First-principles data

| formula | space group | theory | remark | result |
|---|---|---|---|---|
| LiPd2Pb | Fm-3m | r2SCAN | - | heat of formation -0.4 eV/atom |
| RbBaSrCd₆ | No. 44 | r2SCAN | - | magnetization M 0.0 μB per atom |
| NdRh₆TlB₂ | No. 225 | r2SCAN | 4f moments left out; the magnetic order is undecided | magnetization M 0.1 μB per atom |
| NaBaAs | No. 189 | r²SCAN+rVV10 | - | negative of the reaction energy for O₂ uptake 7.03 eV per molecule; O₂ mass uptake (step 1) 1.7 % |